We ran DFT (LDA) on a slab model of the (111) surface of Ag3Ni (≈9 Å thick, Ag → Pt substitution at the outermost Ag sites) and found that its work function φ is 5.93 eV.
We ran DFT-PBE on the gamma′-AlCo3 (111) surface (8.1 Å thick film) and found that its work function φ is 4.77 eV.
When the Al2Ni (10-10) surface (space group P-3m1, trigonal) (12.0 Å thick film) is calculated with DFT-PBEsol, the work function φ is 4.03 eV.
We ran DFT-PBEsol on the Sn2Zn2Ba (100) surface (space group P4/nmm, tetragonal) (7.1 Å thick film) and found that its work function φ is 3.90 eV.